First-principles data

crystal	space group	method	energy of formation [eV per atom]
Li3Ba2MgSb4	P-4m2	r2SCAN+rVV10	-0.90